Crystal, System, Theory, Remark, "O 1s binding energy shift in the initial-state approximation, relative to the O mean in the pristine film [eV]"
amorphous InGaZnO4, "O atom (neighbours Zn at 1.91 Å (which has 4 O), In at 2.09 Å (5 O), In at 2.18 Å (6 O), In at 2.27 Å (6 O)), defect-free, quenched sample 4", DFT (r2SCAN), not checked against measurements; a learned potential made the glass, 0.27